First-principles data

Na4Cd4P2BiSb [Pm]
functional: DFT-PBEsol
Sb–neighbour distance averaged over the 8 closest atoms: 2.952 Å
Bi–neighbour distance averaged over the 8 closest atoms: 2.983 Å